Computed values

## Y4Al5Zn (space group Amm2)
r2SCAN results
density of states within about 0.4 eV of the Fermi level: 0.636 states/eV per atom
energy of mixing from Y2Al3 and Y2Zn3 in the Cmcm structure: -6.532 meV/atom

## NiNb2Ge2 (space group C2/m, monoclinic), (100) facet, film thickness 17.1 Å
HSE12s results
work function: 4.3 eV

## RbSb2 (space group C2/m, monoclinic), (110) facet, film thickness 8.0 Å
PBEsol results
mean distance to the nearest neighbour: 3.083 Å
distance between the film's outermost nuclei: 7.720 Å
shortest distance between two atoms: 2.716 Å

## Ni2FeMn3 (space group P4/mmm, tetragonal), (110) facet, film thickness 4.0 Å
PET-OMat-S (machine-learned potential) results
surface energy: 2.0 J/m2

## Hf2CSn (space group R3m, rhombohedral), (11-20) facet, film thickness 8.2 Å
r2SCAN results
work function: 3.7 eV

## BiSc2SbTe6 (space group Cm, monoclinic), neutral scandium self-interstitial, 30-atom cell, μi = μi(pure element)
SCAN+rVV10 results
remark: doubtful: it includes the strain energy of another functional's geometry
formation energy: -1.6 eV

## MnCuCs2I3Cl3 (space group Fmm2, orthorhombic)
SevenNet-0 (machine-learned potential) results
remark: doubtful: the cell and its end members may not have kept one structure
energy of mixing from Cs2CuMnCl6 and Cs2CuMnI6 in the I4/mmm structure: 15.02 meV/atom

## Al4GaBN6 (space group P3, trigonal), neutral gallium vacancy, 72-site supercell
LDA results
net spin moment of the cell: 1.075 μB
largest spin moment on one atom: 0.161 μB